Computed values

At the r2SCAN+rVV10 level, KZn2As2 (space group I4/mmm) shows an energy of formation of -0.4 eV per atom.